Relaxed structures from a DFT study of interstitial N in Zn2SnO4 (P4122)

They can include metastable forms and reference structures, such as a clean host or a free molecule. Learned potentials proposed many of the starting structures, and made any amorphous part.

A periodic cell (NO64Sn16Zn32, charge -3), relaxed in r2SCAN with forces of up to 0.17 eV/Å left:
113
Lattice="6.133 6.133 -8.6148 6.133 -6.133 -8.6148 -6.133 6.133 -8.6148" pbc="T T T"
O 6.038 4.654 -23.589
Zn 4.676 6.264 -23.546
O 4.555 3.219 -21.589
Zn 6.118 4.757 -21.495
O 4.53 6.018 -21.487
O 7.698 3.21 -21.431
Sn 3.01 4.622 -21.393
O 6.172 1.537 -19.361
Sn 7.565 3.035 -19.355
O 6.184 4.547 -19.403
O 2.959 7.794 -19.351
O 8.982 1.483 -19.305
O 2.841 4.55 -19.318
Zn 4.546 4.522 -18.272
Sn 3.182 1.211 -17.33
O 7.566 2.86 -17.307
O 1.59 6.358 -17.346
Sn 3.104 7.617 -17.289
O 1.603 9.116 -17.34
Zn 0.092 1.168 -17.197
Sn 9.113 1.29 -17.155
Zn 6.137 1.366 -17.231
O 4.619 2.85 -17.166
N 0.027 4.105 -17.223
O 4.576 6.197 -17.192
O 10.697 -0.007 -17.146
O 1.826 2.563 -17.141
Zn 7.723 4.52 -16.194
Zn 1.508 4.697 -16.151
Zn 1.523 10.668 -16.094
Sn -1.119 3.331 -15.543
O 3.295 1.458 -15.157
O -0.054 1.59 -15.167
O 3.192 7.694 -15.188
O 6.098 1.541 -15.109
O 9.333 1.507 -15.141
Sn 4.688 3.023 -15.119
O 6.063 4.54 -15.074
Zn 4.765 6.114 -15.104
O -0.051 7.834 -15.122
Sn -1.469 9.294 -15.06
Zn 4.776 -0.006 -15.028
O 3.2 4.548 -15.038
Zn -1.347 6.254 -15.032
O 9.276 -1.569 -14.902
O 0.031 4.829 -14.733
Zn 1.594 1.536 -14.08
Zn 7.755 1.553 -14.011
Zn 1.552 7.696 -13.989
O -1.536 3.196 -13.15
O 4.488 -2.986 -12.99
Zn 6.196 -1.411 -13.012
O 4.532 -0.046 -12.995
O 4.558 3.211 -13.046
Sn 3.061 4.699 -12.963
Zn 6.142 4.74 -12.977
O -1.623 6.11 -12.977
O 4.571 6.073 -12.994
Sn 3.069 -1.437 -12.885
O 1.561 -0.058 -12.867
O 7.743 -0.033 -12.863
O 1.645 3.155 -12.867
O 7.705 3.213 -12.878
O 1.608 6.098 -12.851
Zn -0.068 4.758 -12.83
O 7.671 -2.945 -12.706
Zn -1.551 1.628 -11.955
Zn 4.58 1.561 -11.872
Zn -1.614 7.693 -11.839
Zn 4.546 7.667 -11.771
O 6.075 -1.337 -11.109
O -3.131 4.542 -10.949
O 2.952 4.523 -10.881
O 6.223 4.646 -10.883
O 2.904 -1.57 -10.826
Zn 1.368 -0.019 -10.753
Zn 7.439 0.099 -10.807
Sn 1.469 3.034 -10.817
Sn 7.599 3.155 -10.789
O 0.09 4.531 -10.844
Zn 1.377 6.13 -10.806
O 6.166 -4.547 -10.653
O 0.06 1.571 -10.74
O 2.942 1.569 -10.67
O 6.176 1.697 -10.731
O -3.191 7.623 -10.72
Sn 7.249 -2.819 -10.296
Zn -1.546 4.505 -9.751
Zn 4.619 -1.458 -9.663
Zn 4.618 4.591 -9.734
O 4.113 -3.291 -8.69
O 1.56 0.069 -8.66
O 1.545 2.936 -8.721
O -4.5 5.993 -8.739
O 1.501 6.077 -8.683
Zn 0.002 1.365 -8.618
Zn 6.133 1.449 -8.616
Sn 3.034 1.491 -8.571
O 4.54 0.224 -8.507
O -1.54 2.926 -8.52
O 4.525 3.013 -8.512
O -1.446 6.05 -8.548
Zn 1.561 4.526 -7.491
O 3.276 -1.551 -6.507
O -0.054 1.564 -6.499
O 3.172 1.672 -6.506
Sn -1.464 3.025 -6.425
O -0.078 4.521 -6.393
O -2.942 4.512 -6.35
Zn 1.555 1.617 -5.282
Sn 3.117 -1.508 -4.444
O 1.588 -0.118 -4.356
Zn 1.442 0.129 -2.305

A periodic cell (NO64Sn16Zn32, charge -1), relaxed in r2SCAN with forces of up to 0.34 eV/Å left:
113
Lattice="6.133 6.133 -8.6148 6.133 -6.133 -8.6148 -6.133 6.133 -8.6148" pbc="T T T"
Zn 4.724 6.146 -23.678
O 6.038 4.587 -23.614
O 4.499 3.233 -21.587
O 4.523 6.097 -21.573
Zn 6.115 4.794 -21.515
O 7.676 3.287 -21.429
Zn 4.555 7.703 -20.431
O 2.846 4.603 -19.462
O 6.13 4.657 -19.433
O 2.845 1.563 -19.307
O 9.062 1.595 -19.285
Sn 7.38 3.046 -19.307
O 2.906 7.729 -19.259
Zn 4.485 4.711 -18.306
O 5.36 2.382 -18.1
O 1.533 0.07 -17.263
O 1.478 2.934 -17.302
O 7.817 2.971 -17.285
O 1.538 9.095 -17.289
O 10.694 0.073 -17.164
Sn 3.024 1.454 -17.217
Sn 9.223 1.479 -17.243
N 4.407 3.056 -17.219
O 1.541 6.216 -17.247
Zn -0.028 7.527 -17.185
Sn 3.02 7.614 -17.172
O 4.457 -0.024 -17.107
Zn 6.183 0.99 -17.058
O 4.541 6.281 -17.142
Zn 1.543 4.576 -16.135
O 9.336 1.583 -15.156
O 6.07 1.509 -15.105
O -0.077 1.562 -15.096
O 3.186 1.57 -15.125
Sn 4.746 3.07 -15.14
Zn 4.739 6.15 -15.065
O -0.084 7.715 -15.084
O 3.159 7.748 -15.109
O 9.311 -1.564 -14.97
O 6.034 -1.537 -15.01
Zn 4.617 0.008 -14.992
Sn -1.432 3.074 -15.047
O 3.223 4.54 -15.029
O -0.072 4.578 -14.999
O 6.1 4.595 -15.001
Zn -1.394 6.142 -15.038
Sn -1.457 9.209 -15.027
O 3.163 -1.563 -14.931
Zn 1.549 1.545 -13.983
Zn 7.702 1.565 -13.991
Zn 1.495 7.723 -13.856
O 4.537 -2.915 -12.976
O -1.592 3.21 -12.98
O 4.584 3.176 -13.046
Sn 3.087 4.629 -12.967
O 1.621 5.976 -12.986
O -1.611 6.078 -12.956
O 4.557 6.054 -12.978
Zn 6.106 -1.36 -12.907
Sn 9.164 -1.419 -12.902
O 4.529 -0.068 -12.917
O 7.667 -0.039 -12.857
Zn -0.015 4.812 -12.892
Zn 6.128 4.763 -12.924
O 7.665 -2.906 -12.825
Sn 3.027 -1.447 -12.839
O 1.555 -0.032 -12.826
O 1.577 3.177 -12.824
O 7.702 3.201 -12.822
Zn 4.53 7.682 -11.853
Zn 4.564 1.569 -11.832
Zn -1.576 7.715 -11.749
O 0.295 7.554 -11.353
O 2.945 4.539 -10.875
Sn 7.511 -3.057 -10.753
O 2.857 -1.581 -10.787
O 6.142 -1.549 -10.804
Sn 1.425 3.073 -10.767
Sn 7.546 3.077 -10.751
O -3.229 4.557 -10.841
O 0.067 4.584 -10.798
O 6.171 4.571 -10.817
Zn 1.496 6.125 -10.837
O 6.147 -4.567 -10.723
Zn 1.363 0.006 -10.728
Zn 7.474 0.007 -10.736
O 0.04 1.589 -10.687
O 2.926 1.593 -10.658
O 6.171 1.579 -10.683
Zn 4.517 -1.552 -9.671
Zn -1.579 4.562 -9.699
Zn 4.56 4.591 -9.672
O 1.561 2.941 -8.689
O 1.655 6.128 -8.68
Zn 6.115 -4.738 -8.599
O 1.543 0.098 -8.632
Zn -0.02 1.427 -8.588
Sn 3.051 1.454 -8.589
O 4.587 -3.189 -8.501
O 4.542 0.074 -8.531
O 4.534 2.949 -8.494
O -1.612 2.96 -8.496
Zn 1.568 -1.542 -7.537
Zn 1.544 4.534 -7.487
Zn -4.596 4.605 -7.493
O -0.086 1.6 -6.485
O 3.173 1.598 -6.52
O 3.2 -1.575 -6.363
Sn -1.476 3.089 -6.426
Zn 1.53 1.571 -5.352
Sn 3.048 -1.432 -4.296
O 1.549 -0.058 -4.247
Zn 1.347 0.015 -2.147

A periodic cell (NO64Sn16Zn32, charge +1), relaxed in r2SCAN with forces of up to 0.20 eV/Å left:
113
Lattice="6.133 6.133 -8.6148 6.133 -6.133 -8.6148 -6.133 6.133 -8.6148" pbc="T T T"
Zn 4.772 6.147 -23.708
O 6.091 4.59 -23.619
O 4.568 3.224 -21.618
O 4.536 6.066 -21.644
O 7.719 3.201 -21.464
Zn 6.133 4.78 -21.503
Zn 4.177 7.755 -20.79
O 2.958 4.57 -19.473
Sn 7.586 3.005 -19.407
O 6.253 4.53 -19.422
O 6.188 1.544 -19.33
O 9.069 1.538 -19.305
O 2.935 1.589 -19.299
O 2.881 7.712 -19.321
Zn 4.602 4.578 -18.304
O 1.569 0.073 -17.287
O 1.587 2.943 -17.307
O 7.714 2.901 -17.33
O 1.598 6.209 -17.294
O 1.605 9.075 -17.322
O 4.562 0.056 -17.175
O 10.713 0.072 -17.165
Zn 0.013 1.394 -17.232
Sn 3.072 1.444 -17.228
Zn 6.132 1.363 -17.23
Sn 9.2 1.423 -17.229
Zn 0.034 7.518 -17.226
Sn 3.096 7.577 -17.243
O 4.562 2.928 -17.143
O 4.582 6.182 -17.104
Zn 1.576 4.595 -16.162
Zn 7.69 4.507 -16.13
O 3.203 1.579 -15.154
O 9.342 1.606 -15.163
O 3.211 7.725 -15.168
Zn 4.754 0.009 -15.079
O -0.064 1.598 -15.125
O 6.069 1.568 -15.137
Sn -1.431 3.117 -15.135
Sn 4.696 3.07 -15.079
Zn -1.361 6.158 -15.075
O -0.048 7.72 -15.144
Sn -1.412 9.222 -15.068
O 3.203 -1.566 -15.005
O 6.07 -1.564 -15.024
O -0.045 4.6 -15.042
O 3.208 4.563 -14.986
O 6.07 4.572 -15.014
Zn 4.704 6.131 -15.023
Zn 1.554 1.555 -13.996
Zn 7.676 1.567 -14.022
Zn 1.564 7.69 -14.011
O -1.61 3.294 -13.095
O 4.555 -2.916 -13.013
O 4.555 -0.058 -12.974
O 4.551 3.208 -13.002
O -1.567 6.104 -12.986
O 4.56 6.077 -12.959
Sn 3.063 -1.443 -12.944
Zn 6.131 -1.364 -12.92
Sn 9.186 -1.45 -12.938
O 7.71 -0.044 -12.878
Sn 3.068 4.708 -12.924
Zn -0.004 4.776 -12.932
Zn 6.13 4.766 -12.923
O 1.567 6.078 -12.867
O 7.707 -2.912 -12.826
O 1.572 -0.043 -12.792
O 1.593 3.219 -12.842
O 7.722 3.211 -12.845
Zn 4.577 1.558 -11.853
Zn -1.559 7.708 -11.845
N -0.23 1.833 -11.148
O 2.99 -1.647 -10.859
O -3.198 4.56 -10.872
Sn 7.588 -3.046 -10.754
O 6.219 -1.543 -10.828
Zn 7.506 0.024 -10.775
Sn 1.491 3.129 -10.766
Sn 7.553 3.094 -10.769
O 0.064 4.579 -10.819
O 2.958 4.561 -10.838
O 6.196 4.598 -10.827
Zn 1.377 6.133 -10.769
O 6.203 -4.54 -10.714
O 2.875 1.541 -10.671
O 6.174 1.593 -10.71
Zn 1.638 -0.177 -10.649
O -0.248 0.811 -10.434
Zn 4.628 -1.552 -9.687
Zn -1.567 4.581 -9.697
Zn 4.607 4.6 -9.676
O 1.517 2.855 -8.71
O 1.573 6.171 -8.67
O 4.557 -3.204 -8.561
O 1.64 0.026 -8.612
O 4.596 0.077 -8.576
Sn 3.107 1.448 -8.588
O -1.515 2.891 -8.549
O 4.552 2.95 -8.53
Zn 0.103 1.272 -8.334
Zn -4.577 4.59 -7.548
Zn 1.548 4.564 -7.535
O 3.216 1.601 -6.533
Sn -1.442 3.079 -6.463
O 3.202 -1.529 -6.413
O -0.068 1.568 -6.402
O 3.196 4.542 -6.395
Zn 1.594 1.584 -5.341
Sn 3.051 -1.388 -4.337
O 1.554 -0.039 -4.248
Zn -1.538 1.573 -3.232
Zn 1.388 0.028 -2.152

A periodic cell (NO64Sn16Zn32, charge +1, atomic moments summing to 1.6 μB), relaxed in r2SCAN with forces of up to 0.16 eV/Å left:
113
Lattice="6.133 6.133 -8.6148 6.133 -6.133 -8.6148 -6.133 6.133 -8.6148" pbc="T T T"
Zn 4.781 6.143 -23.703
O 6.088 4.58 -23.62
O 4.561 3.212 -21.622
O 4.535 6.06 -21.636
O 7.72 3.199 -21.46
Zn 6.13 4.768 -21.498
Zn 4.137 7.739 -20.804
O 2.952 4.566 -19.473
Sn 7.582 3.012 -19.401
O 6.231 4.51 -19.425
O 6.188 1.544 -19.327
O 9.075 1.548 -19.3
O 2.934 1.582 -19.294
O 2.881 7.705 -19.317
Zn 4.598 4.567 -18.299
O 7.712 0.045 -17.279
O 1.569 0.064 -17.284
O 1.587 2.935 -17.306
O 7.721 2.904 -17.324
O 1.577 6.204 -17.295
O 1.601 9.066 -17.321
O 4.564 0.047 -17.174
O 10.718 0.073 -17.157
Zn 0.017 1.391 -17.226
Sn 3.073 1.433 -17.223
Zn 6.132 1.361 -17.23
Sn 9.207 1.425 -17.223
Zn 0.019 7.516 -17.23
Sn 3.088 7.56 -17.235
O 4.562 2.917 -17.14
O 4.551 6.152 -17.095
Zn 1.573 4.59 -16.163
Zn 7.693 4.516 -16.134
O 9.346 1.604 -15.155
O 3.205 7.725 -15.163
Zn 4.751 0.003 -15.077
O -0.057 1.596 -15.114
O 3.201 1.576 -15.146
O 6.066 1.564 -15.135
Sn -1.424 3.11 -15.13
Sn 4.695 3.069 -15.077
Zn -1.369 6.156 -15.08
O -0.055 7.714 -15.146
Sn -1.419 9.217 -15.073
O 3.205 -1.571 -15.004
O 6.07 -1.568 -15.023
O -0.047 4.598 -15.034
O 3.204 4.557 -14.99
O 6.075 4.567 -15.013
Zn 4.71 6.128 -15.031
Zn 1.551 1.56 -13.97
Zn 7.671 1.566 -14.024
Zn 1.559 7.697 -14.013
O -1.611 3.274 -13.081
O 4.559 -2.919 -13.011
O 4.555 -0.058 -12.97
O 4.56 3.215 -13.002
O -1.563 6.096 -12.984
O 4.574 6.087 -12.966
Sn 9.183 -1.46 -12.934
Sn 3.067 -1.449 -12.943
Zn 6.13 -1.366 -12.921
O 7.712 -0.046 -12.878
Sn 3.083 4.725 -12.938
Zn 0.002 4.783 -12.932
Zn 6.136 4.766 -12.924
O 1.575 6.085 -12.871
O 7.702 -2.919 -12.828
O 1.574 -0.056 -12.801
O 1.61 3.237 -12.825
O 7.732 3.205 -12.842
Zn 4.578 1.564 -11.859
Zn -1.558 7.702 -11.839
N -0.222 1.898 -11.191
O 2.982 -1.638 -10.858
O -3.189 4.551 -10.868
Sn 7.588 -3.05 -10.755
O 6.211 -1.553 -10.829
Zn 7.494 0.014 -10.774
Sn 7.552 3.091 -10.767
Sn 1.532 3.179 -10.758
O 0.092 4.603 -10.815
O 2.992 4.598 -10.847
O 6.204 4.597 -10.828
Zn 1.393 6.163 -10.774
O 6.205 -4.546 -10.71
Zn 1.603 -0.172 -10.677
O 2.861 1.564 -10.683
O 6.173 1.592 -10.712
O -0.189 0.894 -10.436
Zn 4.619 -1.558 -9.688
Zn -1.552 4.566 -9.696
Zn 4.625 4.605 -9.67
O 1.517 2.874 -8.724
O 4.562 -3.205 -8.555
O 1.616 0.035 -8.63
O 4.578 0.074 -8.583
Sn 3.091 1.445 -8.597
O -1.525 2.884 -8.544
O 4.543 2.948 -8.536
Zn 0.066 1.276 -8.359
Zn -4.576 4.58 -7.543
Zn 1.548 4.573 -7.53
O 3.207 1.598 -6.543
Sn -1.443 3.074 -6.461
O 3.208 -1.538 -6.404
O -0.065 1.568 -6.416
O 3.195 4.542 -6.391
Zn 1.59 1.579 -5.346
Sn 3.055 -1.39 -4.33
O 1.559 -0.042 -4.248
Zn -1.534 1.576 -3.229
Zn 1.393 0.024 -2.151

A periodic cell (NO64Sn16Zn32, charge +3), relaxed in r2SCAN with forces of up to 0.34 eV/Å left:
113
Lattice="6.133 6.133 -8.6148 6.133 -6.133 -8.6148 -6.133 6.133 -8.6148" pbc="T T T"
Zn 4.719 6.12 -23.681
O 6.052 4.559 -23.604
O 4.532 3.186 -21.606
Zn 6.141 4.767 -21.571
O 4.553 6.07 -21.569
O 7.761 3.192 -21.487
Zn 4.574 7.678 -20.44
O 2.946 4.507 -19.468
O 6.236 4.518 -19.536
Sn 7.614 3.025 -19.446
O 2.915 1.543 -19.304
O 9.051 1.536 -19.3
O 6.149 1.596 -19.329
O 2.945 7.719 -19.22
Zn 4.622 3.954 -18.706
O 7.713 2.937 -17.361
O 7.66 0.086 -17.281
O 1.577 2.897 -17.308
O 1.526 9.116 -17.286
O 4.546 0.013 -17.152
O 10.669 0.058 -17.156
Sn 3.002 1.334 -17.23
Zn 6.104 1.362 -17.229
Sn 9.183 1.427 -17.219
O 1.666 6.196 -17.238
Sn 2.968 7.715 -17.165
O 4.481 2.8 -17.129
O 4.741 6.112 -16.987
N 5.462 5.07 -16.929
Zn 1.541 4.537 -16.159
Zn 1.519 10.736 -16.094
O 5.843 4.805 -15.715
O 9.306 1.584 -15.153
Zn 4.778 0 -15.068
O -0.082 1.535 -15.13
O 3.121 1.502 -15.141
O 6.047 1.663 -15.124
Sn -1.429 3.038 -15.057
Sn 4.523 2.959 -15.052
Zn -1.366 6.115 -15.07
O -0.058 7.679 -15.14
O 3.211 7.731 -15.135
Sn -1.438 9.182 -15.059
O 3.205 -1.562 -14.981
O 9.339 -1.582 -14.992
O 6.099 -1.528 -15.008
O -0.05 4.542 -15.012
O 3.247 4.582 -14.975
Zn 4.649 6.376 -14.725
Zn 1.484 1.526 -13.97
Zn 7.682 1.555 -13.985
Zn 1.509 7.684 -13.971
O 4.57 -2.908 -12.983
O 4.579 -0.03 -12.98
O -1.616 3.19 -12.995
O 4.611 3.266 -13.035
O -1.612 6.042 -12.991
Sn 3.074 -1.404 -12.904
Sn 9.185 -1.436 -12.936
Zn 6.143 -1.35 -12.88
Zn -0.038 4.743 -12.917
Sn 3.016 4.69 -12.886
O 1.542 6.065 -12.862
O 7.696 -2.929 -12.832
O 1.566 -0.053 -12.83
O 7.707 -0.043 -12.831
O 1.577 3.187 -12.842
O 7.632 3.22 -12.837
O 4.553 6.048 -12.846
Zn 6.065 4.732 -12.703
Zn -1.586 7.641 -11.887
Zn 4.598 1.549 -11.814
O -3.233 4.552 -10.857
Sn 7.555 -3.088 -10.764
O 2.94 -1.579 -10.836
O 6.23 -1.55 -10.793
Zn 1.349 0.006 -10.764
Sn 1.434 3.063 -10.779
Sn 7.551 3.065 -10.753
O 2.913 4.548 -10.841
O 0.045 4.553 -10.829
Zn 1.339 6.126 -10.75
O 6.189 -4.583 -10.704
Zn 7.558 -0.003 -10.735
O 6.21 1.548 -10.682
O 2.941 1.597 -10.696
O 6.175 4.552 -10.734
O 0.038 1.572 -10.626
Zn 4.608 -1.571 -9.702
Zn -1.571 4.579 -9.722
Zn 4.536 4.576 -9.639
O 1.57 0.134 -8.682
O 1.624 2.985 -8.698
O -4.631 6.151 -8.671
Zn 6.097 -4.761 -8.611
O 4.559 0.039 -8.558
Zn 6.12 1.348 -8.607
Sn 3.114 1.472 -8.635
O 4.527 -3.2 -8.52
Zn 0.127 1.645 -8.535
O -1.568 2.886 -8.504
O 4.582 2.924 -8.516
Zn 1.99 -1.546 -7.843
Zn 1.582 4.625 -7.526
O 3.203 1.564 -6.556
O -0.07 1.601 -6.495
O 3.221 -1.589 -6.383
Sn -1.422 3.145 -6.424
Zn 1.595 1.565 -5.365
Sn 3.022 -1.458 -4.32
O 1.474 -0.12 -4.318
Zn -1.565 1.618 -3.162
Zn 1.361 -0.01 -2.15

A periodic cell (NO64Sn16Zn32, charge -2, atomic moments summing to 0.7 μB), relaxed in r2SCAN with forces of up to 0.15 eV/Å left:
113
Lattice="6.133 6.133 -8.6148 6.133 -6.133 -8.6148 -6.133 6.133 -8.6148" pbc="T T T"
O 6.067 4.56 -23.592
Zn 4.714 6.122 -23.628
O 4.573 3.204 -21.584
Zn 6.159 4.742 -21.506
O 4.591 6.03 -21.528
O 7.726 3.202 -21.433
Sn 3.067 4.674 -21.444
Zn 4.575 7.683 -20.474
Sn 7.577 3.05 -19.369
O 2.905 4.591 -19.389
O 6.207 4.554 -19.395
O 9.044 1.539 -19.282
O 2.877 1.603 -19.31
O 6.191 1.552 -19.34
O 2.95 7.799 -19.331
Zn 4.559 4.55 -18.279
Sn 3.101 1.288 -17.282
O 7.692 2.898 -17.304
O 1.601 6.378 -17.295
Sn 3.104 7.632 -17.274
O 1.594 9.123 -17.333
O 4.636 -0.004 -17.204
Zn 0.041 1.306 -17.163
Zn 6.147 1.391 -17.229
Sn 9.194 1.377 -17.19
O 4.576 2.878 -17.164
O 4.58 6.211 -17.191
Zn -0.001 7.554 -17.221
O 10.703 0.005 -17.137
O 1.649 2.557 -17.068
Zn 1.482 4.57 -16.192
Zn 7.679 4.561 -16.164
Zn 1.542 10.68 -16.112
O 3.267 1.49 -15.154
O 3.209 7.714 -15.181
Zn 4.733 0.004 -15.097
O 9.325 1.531 -15.111
O 6.086 1.571 -15.137
Sn -1.437 3.047 -15.071
Sn 4.665 3.044 -15.109
O 6.036 4.56 -15.059
Zn -1.359 6.124 -15.092
Zn 4.731 6.133 -15.104
O -0.064 7.718 -15.103
O -0.091 1.517 -15.037
O 3.16 4.539 -15.031
Sn -1.448 9.203 -15.039
O 9.327 -1.587 -14.937
O -0.095 4.56 -14.878
Zn 1.6 1.513 -14.037
Zn 7.697 1.606 -13.996
Zn 1.572 7.7 -14.006
Zn 6.242 -1.258 -13.152
O 4.509 0.011 -13.068
O -1.626 3.195 -12.996
O 4.542 3.211 -13.037
Sn 3.048 4.689 -12.958
Zn 6.109 4.754 -12.953
O -1.595 6.098 -12.97
O 4.54 6.071 -13.007
Sn 3.117 -1.44 -12.891
O 7.806 0.015 -12.896
O 1.603 3.167 -12.851
Zn -0.032 4.766 -12.891
O 1.567 6.076 -12.875
O 7.736 -2.925 -12.756
O 1.591 -0.082 -12.842
O 7.679 3.248 -12.85
Zn 4.584 1.549 -11.868
Zn -1.619 7.702 -11.81
Zn 4.566 7.68 -11.838
O 6.053 -1.34 -11.303
O 2.935 4.546 -10.873
O -3.189 4.586 -10.883
O 6.177 4.607 -10.862
O 2.95 -1.595 -10.819
Zn 1.395 -0.015 -10.755
Sn 1.455 3.048 -10.793
Sn 7.567 3.124 -10.773
O 0.08 4.551 -10.844
Zn 1.39 6.133 -10.783
O 6.146 -4.55 -10.694
Zn 7.409 0.018 -10.749
O 0.072 1.563 -10.718
O 2.942 1.577 -10.671
O 6.171 1.651 -10.722
Sn 7.37 -2.899 -10.576
Zn 4.651 -1.522 -9.709
Zn -1.552 4.541 -9.742
Zn 4.593 4.575 -9.702
N 6.431 -1.842 -9.058
O 1.569 0.067 -8.66
O 1.572 2.941 -8.712
O -4.546 6.034 -8.725
O 1.559 6.16 -8.671
Zn 0.011 1.369 -8.61
Sn 3.053 1.47 -8.583
O 4.454 -3.319 -8.464
O 4.535 0.147 -8.522
O -1.538 2.945 -8.534
O 4.543 2.97 -8.5
Zn 1.603 4.563 -7.535
O -0.049 1.572 -6.507
O 3.177 1.614 -6.513
O -0.06 4.557 -6.467
O 3.184 -1.585 -6.389
Sn -1.444 3.048 -6.449
O -2.925 4.534 -6.369
Zn 1.553 1.622 -5.312
O -1.633 3.144 -4.415
Sn 3.05 -1.415 -4.331
O 1.537 -0.057 -4.284
Zn 1.359 0.081 -2.201

A periodic cell (NO64Sn16Zn32, atomic moments summing to 0.8 μB), relaxed in r2SCAN with forces of up to 0.35 eV/Å left:
113
Lattice="6.133 6.133 -8.6148 6.133 -6.133 -8.6148 -6.133 6.133 -8.6148" pbc="T T T"
Zn 4.773 6.148 -23.699
O 6.088 4.587 -23.619
O 4.557 3.217 -21.622
O 4.526 6.065 -21.646
O 7.73 3.195 -21.463
Zn 6.119 4.787 -21.485
Zn 4.28 7.754 -20.719
O 2.95 4.568 -19.475
Sn 7.588 3.006 -19.404
O 6.224 4.471 -19.438
O 6.193 1.538 -19.326
O 9.085 1.545 -19.3
O 2.936 1.585 -19.298
O 2.873 7.701 -19.324
Zn 4.614 4.604 -18.304
O 7.712 0.046 -17.273
O 1.569 0.069 -17.287
O 1.586 2.937 -17.312
O 7.722 2.897 -17.325
O 1.576 6.209 -17.295
O 1.599 9.072 -17.323
O 4.562 0.051 -17.175
O 10.715 0.067 -17.167
Zn 0.013 1.39 -17.229
Sn 3.075 1.44 -17.225
Zn 6.133 1.362 -17.232
Sn 9.205 1.423 -17.222
Zn 0.027 7.527 -17.229
Sn 3.097 7.562 -17.249
O 4.562 2.922 -17.144
O 4.516 6.126 -17.047
Zn 1.58 4.596 -16.165
Zn 7.691 4.506 -16.129
O 9.343 1.607 -15.161
O 3.2 7.737 -15.166
Zn 4.752 0.005 -15.078
O -0.063 1.598 -15.128
O 3.196 1.573 -15.15
O 6.069 1.564 -15.133
Sn -1.429 3.116 -15.125
Sn 4.691 3.065 -15.078
Zn -1.367 6.16 -15.083
O -0.051 7.721 -15.141
Sn -1.416 9.222 -15.069
O 3.204 -1.565 -15.004
O 6.071 -1.566 -15.026
O -0.047 4.605 -15.05
O 3.202 4.551 -14.984
O 6.073 4.56 -15.007
Zn 4.706 6.13 -15.022
Zn 1.54 1.571 -13.968
Zn 7.681 1.566 -14.015
Zn 1.563 7.696 -14.014
O -1.611 3.3 -13.095
O 4.559 -2.919 -13.015
O 4.556 -0.06 -12.972
O 4.559 3.206 -13.001
O -1.571 6.11 -12.993
O 4.567 6.076 -12.96
Sn 3.062 -1.442 -12.941
Zn 6.126 -1.371 -12.922
Sn 9.183 -1.448 -12.938
O 7.697 -0.053 -12.883
O 1.603 3.249 -12.867
Sn 3.071 4.707 -12.926
Zn -0.001 4.785 -12.931
Zn 6.132 4.756 -12.923
O 1.58 6.089 -12.877
O 7.705 -2.92 -12.831
O 1.571 -0.056 -12.823
O 7.719 3.213 -12.846
Zn 4.559 1.559 -11.846
Zn -1.549 7.707 -11.843
N -0.186 1.9 -11.14
O 2.972 -1.626 -10.855
O -3.199 4.561 -10.874
Sn 7.59 -3.048 -10.758
O 6.209 -1.554 -10.826
Zn 7.498 0.02 -10.777
Sn 1.452 3.127 -10.778
Sn 7.558 3.086 -10.772
O 0.075 4.649 -10.829
O 2.954 4.558 -10.845
O 6.198 4.592 -10.825
Zn 1.401 6.147 -10.771
O 6.207 -4.545 -10.714
Zn 1.558 -0.146 -10.667
O 2.888 1.552 -10.676
O 6.173 1.592 -10.719
O -0.167 0.829 -10.346
Zn 4.61 -1.547 -9.682
Zn -1.546 4.57 -9.713
Zn 4.594 4.59 -9.684
O 1.546 2.88 -8.708
O 4.559 -3.204 -8.556
O 1.668 0.008 -8.582
O 4.598 0.084 -8.578
Sn 3.095 1.448 -8.604
O -1.544 2.906 -8.543
O 4.559 2.948 -8.53
Zn 0.081 1.245 -8.393
Zn -4.576 4.583 -7.543
Zn 1.549 4.552 -7.547
O 3.219 1.604 -6.541
Sn -1.442 3.077 -6.471
O 3.204 -1.533 -6.412
O -0.065 1.567 -6.437
O 3.193 4.544 -6.395
Zn 1.591 1.58 -5.365
Sn 3.054 -1.39 -4.338
O 1.554 -0.039 -4.254
Zn -1.532 1.574 -3.237
Zn 1.391 0.021 -2.154
